DFT results

Within transition-state theory on r2SCAN+rVV10 (no better than guessing on published processes), the initial uptake of HfCl4 after the inhibitor (dimethylamino)trimethylsilane (100 Pa; a layer with a one-molecule gap in each cell wherever it stays) on clean copper (111) versus OH-terminated amorphous TiO2 (4.1 OH/nm²) (precursor at 10 Pa) (remark: this method missed its lab check on sticking probabilities; first steps on ideal surfaces, not a film's selectivity; one patch of a glass that a learned potential made; the limits are for a further step that takes 1 s or no time; this approach missed its lab check on selectivity) is found to have a lower estimate of log10 of the relative uptake rate, Cu(111) vs. TiO2, at T = 150 °C of -3.0, a lower estimate of log10 of the relative uptake rate, Cu(111) vs. TiO2, at T = 250 °C of -5.5, a lower estimate of log10 of the relative uptake rate, Cu(111) vs. TiO2, at T = 350 °C of -7.2, an upper bound for the uptake rate on Cu(111) relative to that on TiO2, as log10, at 150 °C of 0.0, an upper bound for the uptake rate on Cu(111) relative to that on TiO2, as log10, at 250 °C of 0.0 and an upper bound for the uptake rate on Cu(111) relative to that on TiO2, as log10, at 350 °C of 0.0.